Calculated properties

* S3 Si1 Sr1 in P2_1/c: r2SCAN+rVV10 effective electron mass at 8° to the a direction 1.4 m₀, electron effective mass along the b axis 2.1 m₀, electron effective mass at 8° from c* 3.9 m₀